Simulation summary

r2SCAN+rVV10 predicts that CsNO2 (Imm2) has a net spin moment of 0.00 Bohr magnetons per atom.